First-principles data

Within transition-state theory on HSE06-D3(BJ)//r2SCAN+rVV10, the reaction Ru(chd)(CO)2* + H2 → Ru(chd)(CO)2(H2) (which leaves the surface) on methylated amorphous SiO2 (a model of SiOCH), with 2.8 Si-CH3 and 1.4 OH per nm², carrying the product of Ru(chd)(CO)3 → Ru(chd)(CO)2* + CO (1.45 nm² cell, gas at 10 Pa) (remark: not checked against measurements; one patch of a glass that a learned potential made; the slab may have a lower form) is found to have a log10 of the net rate per site in s⁻¹ at 150 °C, for this reaction in the absence of competing ones of 1.2, a log10 of the net rate per site in s⁻¹ at 250 °C, for this reaction in the absence of competing ones of 1.8, a log10 of the net rate per site in s⁻¹ at 350 °C, for this reaction in the absence of competing ones of 2.3 and a log10 of the net rate per site in s⁻¹ at 450 °C, for this reaction in the absence of competing ones of 2.7.
CO adsorbed on the Mo(110) surface precovered with 5.3 × 10^14 C atoms/cm² (1.12 nm² cell) was studied in rev-vdW-DF2 (remark: this method missed its lab check on clean surfaces; the surface itself rearranges; the layer has a lower arrangement that the search missed), where its adsorption energy E$_{ads}$ (negative = bound) equals -2.19 eV and its change in adsorption energy relative to the clean surface (positive = weaker binding) equals -0.21 eV.
V_O–F complex near the a-Al$_{2}$O$_{3}$/a-In$_{3}$GaZn$_{2}$O$_{8}$ interface (5.2 Å into the amorphous Al2O3 from interface 1) was studied in hybrid DFT (HSE06) (remark: one site in one model; a nearby site is lower; a lower state of another sort isn't counted; a lower structure may be missing; not checked against measurements), where its fluorine binding energy with respect to interstitial F 4.8 Å into amorphous Al$_{2}$O$_{3}$ (positive = bound), Fermi level at the valence-band maximum of amorphous In$_{3}$GaZn$_{2}$O$_{8}$ equals 2.16 eV, its binding energy of F relative to interstitial F at 4.8 Å into the amorphous Al$_{2}$O$_{3}$, positive for bound, E$_{F}$ at the a-In$_{3}$GaZn$_{2}$O$_{8}$ midgap equals 2.16 eV and its energy to release F to an interstitial site 4.8 Å into amorphous Al$_{2}$O$_{3}$, Fermi level at the CBM of amorphous In$_{3}$GaZn$_{2}$O$_{8}$ equals 2.16 eV.
Within rev-vdW-DF2, Pt(acac)2 adsorbed on bare Cu(111) (coverage 0.67 per nm², intact) is found to have a length of the shortest adsorbate-to-surface Pt-Cu bond of 2.88 angstrom.
Within DD-RSH-CAM, F on P's site in In4AsP3 [P-43m] (an ordered alloy) is found to have a (2+/0) CTL above the VBM of 0.51 eV and a (2+/0) CTL below the CBM of 0.66 eV.
the gas-phase reaction Zn(allyl)Me → ZnMe + allyl was studied in a collision-limit estimate on r2SCAN-D4//PBE0-D3(BJ) (remark: not checked against measurements), where its upper limit of log10 k∞ (k∞ in s⁻¹) at 200 °C equals -6.3, its upper limit of log10 k∞ (k∞ in s⁻¹) at 300 °C equals -2.1 and its upper limit of log10 k∞ (k∞ in s⁻¹) at 400 °C equals 0.8.
Within ωB97M-V//r2SCAN+rVV10, a full inhibitor layer of aniline (bound by aniline + OH* → C6H6N* + H2O) on amorphous Al$_{2}$O$_{3}$ with 7.2 OH/nm² (1.11 nm² cell, 4.5 molecules per nm²) (remark: r2SCAN+rVV10 missed its lab check on layers' densities and losses; one patch of a glass that a learned potential made; the full layer is unfavourable at 200 °C and 100 Pa; the slab has a lower form) is found to have a mean reaction energy, ΔE$_{rxn}$, per molecule of 0.22 eV and a ΔE for re-adding the most weakly bound molecule to the layer of 0.22 eV.
BiScO$_{3}$ in its defect-pyrochlore form (stress-free) was studied in r2SCAN+rVV10 (remark: not checked against measurements; the defect-pyrochlore cell is partly reconstructed; the defect-pyrochlore cell's phonons weren't tested), where its energy with the perovskite phase taken as zero equals 577.2 meV per formula unit.
Within r2SCAN with HSE06 band edges, Sc-site Fe in monoclinic ordered Sc$_{0.125}$Al$_{0.875}$N [Cm] (an ordered alloy, with the pure elements as reservoirs) (remark: not checked against measurements) is found to have an E$_{form}$ (E$_{F}$ at midgap) of 3.32 eV and a most stable charge state with the Fermi level at midgap of 0.00 e.
Within RPBE, interstitial H at the Σ5 (310)[001] symmetric tilt grain boundary in CsCl-type RhAl (one solute atom per 0.84 nm²) (remark: not checked against measurements) is found to have a free-surface minus interface segregation energy per solute atom (Rice-Wang, negative = embrittling), with the most stable site on either fracture surface of -0.66 eV.
Within optB88-vdW//rev-vdW-DF2, H atom transfer from adsorbed CH$_{2}$ to the Si-terminated CoSi$_{2}$(111) surface, leaving CH* (remark: not checked against measurements) is found to have a reaction energy at infinite separation of the adsorbed species of 0.84 eV.
the CF$_{3}$CH$_{2}$⁻ + CHF$_{2}$⁺ ion-pair channel of gas-phase CF$_{3}$CH$_{2}$CHF$_{2}$ under electron impact (parent molecule: 1,1,1,3,3-pentafluoropropane) was studied in PBE0-D3(BJ)//ωB97X-D3(BJ) (remark: not checked against measurements), where its E$_{th}$ (thermochemical, 0 K) equals 11.34 eV.